Crystal & Symmetry & Case & Method & Remark & Top optical phonon [cm-1] \\
\hline
Ta$_4$NbC$_4$ & I4/m & - & MACE-MPA-0 (machine-learned potential) & without LO-TO splitting & 636 \\
RuRhNi$_3$Al$_5$ & P4mm & - & PET-OMat-S (machine-learned potential) & without LO-TO splitting & 386 \\
FePt$_5$ & Cmmm & - & EAM (force field) & without LO-TO splitting & 200 \\
Cd$_2$Zn$_3$Te$_5$ & I-4m2 & - & WC & without LO-TO splitting & 197 \\
HfZr$_2$Pd$_4$As$_4$ & Pm & - & PET-MAD-S 1.6 (machine-learned potential) & without LO-TO splitting & 264 \\
C$_{24}$H$_{12}$Cl$_4$N$_4$O$_2$S$_8$ & P-1 & at 1 GPa & r²SCAN+D3(BJ) & without LO-TO splitting & 3287 \\
Hg$_3$ZnSTe$_3$ & R3m & - & PET-OMat-S (machine-learned potential) & without LO-TO splitting & 231 \\
Al$_7$GaP$_2$As$_6$ & Pmm2 & - & PET-MAD-S 1.6 (machine-learned potential) & without LO-TO splitting & 435 \\
Co$_2$CuAl & P4/mmm & - & PBEsol & without LO-TO splitting & 370 \\
InB2NAs2 & P3m1 & - & PET-OMat-S (machine-learned potential) & without LO-TO splitting & 937 \\
zincblende SiSn & - & - & GFN1-xTB (tight binding) & without LO-TO splitting & 359 \\
CaCdZn$_2$O$_4$ & P3m1 & - & MACE-MPA-0 (machine-learned potential) & without LO-TO splitting & 523 \\
Hf$_3$PO & Cmcm & - & SevenNet-l3i5 (machine-learned potential) & without LO-TO splitting & 408 \\
Ba2SrMoO6 & Fm-3m & - & PBEsol & without LO-TO splitting & 816 \\
NaGaSe$_2$ & Ibam & - & PET-OMat-S+D3(BJ) (machine-learned potential) & without LO-TO splitting & 278 \\
Fe$_6$Co$_2$Pt$_3$Ni & Amm2 & - & SevenNet-l3i5 (machine-learned potential) & without LO-TO splitting & 275 \\